crystal, symmetry, case, method, remark, surface formation energy [J m-2]
sodium cyanamide, C2/m, "(100) surface plane, 11.8-Å-thick slab", LDA, doubtful: it includes the strain energy of another functional's geometry, 0.73